Calculated properties

polar orthorhombic Hf<sub>0.5</sub>Zr<sub>0.5</sub>O<sub>2</sub> (space group 29) with cation-site Sm at 6.25% and compensating O vacancies on 1.56% of the O sublattice (0 GPa, one Hf<sub>15</sub>Zr<sub>15</sub>Sm<sub>2</sub>O<sub>63</sub> quasirandom supercell, spatially uniform +P to −P switching, tetragonal pathway) was studied in r2SCAN+rVV10 (remark: this method missed its lab check; the tetragonal structure is distorted; real films switch at far lower fields), where its intrinsic E<sub>c</sub> from the steepest slope of the path (forward) equals 11.5 MV/cm and its intrinsic switching field from the maximum slope of the energy path, backward equals 7.5 MV/cm.
Within r2SCAN+rVV10, polar orthorhombic (Pca21) HfO<sub>2</sub> with Si on 6.25% of the cation sites ((001)-oriented film at 0% epitaxial strain, biaxial, one Hf<sub>30</sub>Si<sub>2</sub>O<sub>64</sub> special quasirandom structure, uniform switching through the Pbcm phase, oxygen ions passing through the cation planes) (remark: this method missed its lab check; real films switch at far lower fields) is found to have an intrinsic E<sub>c</sub> from the steepest slope of the path (forward) of 20.1 MV/cm and an intrinsic switching field from the maximum slope of the energy path, backward of 20.2 MV/cm.
Cd-substituted wurtzite ZnO (41.7% cation-site substitution) (cell relaxed to zero stress, single Zn<sub>28</sub>Cd<sub>20</sub>O<sub>48</sub> SQS, all units switched together via the layered hexagonal phase) was studied in r2SCAN+rVV10 (remark: this method missed its lab check; real films switch at far lower fields), where its intrinsic E<sub>c</sub> from the steepest slope of the path (forward) equals 12.3 MV/cm and its intrinsic switching field from the maximum slope of the energy path, backward equals 12.4 MV/cm.
polar orthorhombic HfO<sub>2</sub> (space group 29) with cation-site Ba at 3.12% and compensating O vacancies on 1.56% of the O sublattice (biaxially strained (-1%) (111) film, single Hf<sub>31</sub>BaO<sub>63</sub> SQS, coherent polarization reversal by exchange of the polar and nonpolar spacer layers) was studied in PBEsol (remark: the same calculation in r2SCAN+rVV10 missed its lab check; the saddle didn't fully converge; real films switch at far lower fields), where its intrinsic E<sub>c</sub> from the steepest slope of the path (forward) equals 14.2 MV/cm and its intrinsic switching field from the maximum slope of the energy path, backward equals 11.2 MV/cm.